Computed values

a search for hops corrected in HSE06 (with a learned potential, which alone relaxed some or all structures) gives inverse trirutile Cr₂WO₆ [P4₂/mnm, #136] an Em (Cu_i, lowest-barrier path, HSE06) of 0.415 eV.
HSE06 (on a learned potential's structures, which DFT didn't relax again where its forces were small, with any size correction from that potential's own relaxations, and in HSE06's lattice) predicts that InVO4 [Cmcm] has an Em (Cu_i, lowest-barrier path, HSE06) of 1.402 eV.
HSE06 (on a learned potential's structures, which DFT didn't relax again where its forces were small, with any size correction from that potential's own relaxations, and in HSE06's lattice) gives La₂Zr₂O₇ [Fd3̄m, #227] (ion: Cu, by: interstitial, directions: 1) an Em (Cu_i, lowest-barrier path, HSE06) of 1.256 eV.
a search for hops corrected in HSE06 (with a learned potential, which alone relaxed some or all structures) gives hexagonal perovskite Ba₅Ta₄O₁₅ (ion: Cu, by: interstitial, directions: 1) an Em (Cu_i, lowest-barrier path, HSE06) of 1.391 eV.
a search for hops corrected in HSE06 (with a learned potential, which alone relaxed some or all structures) predicts that Cd3SiO5 [P4/nmm] has an Em (Cu_i, lowest-barrier path, HSE06) of 0.51 eV.
a search for hops corrected in HSE06 (with a learned potential, which alone relaxed some or all structures) predicts that CaBe2N2 [I4/mcm] has an Em (Cu_i, lowest-barrier path, HSE06) of 0.877 eV.
a search for hops corrected in HSE06 (with a learned potential, which alone relaxed some or all structures) gives NaPt₃O₆ [Cmmm, #65] an Em (Cu_i, lowest-barrier path, HSE06) of 1.295 eV.
HSE06 (on a learned potential's structures, which DFT didn't relax again where its forces were small, with any size correction from that potential's own relaxations, and in HSE06's lattice) gives Ga₂AlN₃ [Imm2, #44] (remark: here with no correction for the supercell's size) an Em (Cu_i, lowest-barrier path, HSE06) of 1.695 eV.
a search for hops corrected in HSE06 (with a learned potential, which alone relaxed some or all structures) gives Ga₂ZrO₅ [Cmcm, #63] (remark: here with no correction for the supercell's size) an Em (Cu_i, lowest-barrier path, HSE06) of 0.691 eV.
a search for hops corrected in HSE06 (with a learned potential, which alone relaxed some or all structures) predicts that ScVO₃ [Ibca, #73] (ion: Cu, by: interstitial, directions: 1) has an Em (Cu_i, lowest-barrier path, HSE06) of 0.308 eV.
HSE06 (on a learned potential's structures, which DFT didn't relax again where its forces were small, with any size correction from that potential's own relaxations, and in HSE06's lattice) gives ZnScGaO₄ [Imma, #74] (ion: Cu, by: interstitial, directions: 1) (remark: here with no correction for the supercell's size) an Em (Cu_i, lowest-barrier path, HSE06) of 0.367 eV.
a search for hops corrected in HSE06 (with a learned potential, which alone relaxed some or all structures) predicts that Pr₃Ga₅O₁₂ [Ia3̄d, #230] (ion: Cu, by: interstitial, directions: 1) has an Em (Cu_i, lowest-barrier path, HSE06) of 0.32 eV.
a search for hops corrected in HSE06 (with a learned potential, which alone relaxed some or all structures) predicts that Sr₃V₅O₁₂ [Ia3̄d, #230] (ion: Cu, by: interstitial, directions: 1) (remark: here with no correction for the supercell's size) has an Em (Cu_i, lowest-barrier path, HSE06) of 0.729 eV.
a search for hops corrected in HSE06 (with a learned potential, which alone relaxed some or all structures) predicts that ZnMoO₄ [P2/c, #13] (remark: here with no correction for the supercell's size) has an Em (Cu_i, lowest-barrier path, HSE06) of 0.218 eV.
HSE06 (on a learned potential's structures, which DFT didn't relax again where its forces were small, with any size correction from that potential's own relaxations, and in HSE06's lattice) gives scheelite SrWO4 [I41/a] an Em (Cu_i, lowest-barrier path, HSE06) of 0.89 eV.
a search for hops corrected in HSE06 (with a learned potential, which alone relaxed some or all structures) predicts that Ca3In2Ge3O12 [Ia-3d] has an Em (Cu_i, lowest-barrier path, HSE06) of 0.692 eV.